Crystal	Symmetry	Method	Atomic volume [Å3/atom]
hexagonal SrNiO3	P63/mmc	r2SCAN+rVV10	11.7
tetragonal Mg5Pt6Pb	P4/nmm	r2SCAN	17.1
Cs8Li5Cu3Te8	Pm	HSE06+D3	33.4
hexagonal Zr3V2Si3C	P63/mcm	PBEsol	14.6
HfZrO4	P21/c	r2SCAN	12.7
Cs2CaSiO4	I-4	r2SCAN	19.5
rhombohedral Bi4O9	R-3m	r2SCAN	15.6
cubic Ag3Nb4O12	Im-3	r2SCAN	12.4
CuPt14TcO16	P-1	r2SCAN	12.8
trigonal FeSi14H12	P3	r2SCAN	14.9
orthorhombic CdBe2Se3	Fdd2	r2SCAN	20.5
PdS2	Pbca	r2SCAN+rVV10	19.0
Rh2SnAs	P21/m	r2SCAN+rVV10	16.9
tetragonal Cu4Be	I4/mmm	r2SCAN	10.7
tetragonal CsCu6O8	P42/nmc	r2SCAN	21.2
orthorhombic Ca7Cu8NiO16	Pmm2	HSE06	11.7